crystal & system & method & intrinsic atomic orbital charge on Cu [e] & mean intrinsic atomic orbital charge per benzotriazole ligand [e] \\
\hline
[Cu(C6H4N3)2]⁻(aq) & linear, singlet, ligand bound by 2 ring N; ligand, in any protonation state: benzotriazole & ωB97M-V/SMD//B3LYP-D4 with no outer waters & 0.65 & -0.83 \\